Simulation summary

## 4H-silicon carbide, W interstitial (W_i), 4H polytype, charge +1, spin 1/2, about C3v symmetry, nucleus: C with 4 Si at 1.88 to 1.89 Å, 5.06 Å from the atom with the most spin, mean of 3 alike
PBEsol on HSE06 geometries results
A_iso(¹³C): 8.66 MHz
¹³C anisotropic hyperfine parameter b (A∥ = a + 2b): 0.66 MHz
N↑ − N↓ in the atom's Voronoi cell: 0.006 electrons

## C (Fd-3m), interstitial N, charge 0, spin 1/2, about C2v symmetry, nucleus: C with 1 N at 1.27 Å and 2 C at 1.42 Å, with the most spin
HSE06 hybrid DFT results
A_iso(¹³C): 91.5 MHz
¹³C anisotropic hyperfine parameter b (A∥ = a + 2b): 83.2 MHz
N↑ − N↓ in the atom's Voronoi cell: 0.681 electrons
PAW-sphere s spin population of the atom: 0.027 electrons
PAW-sphere p spin population of the atom: 0.444 electrons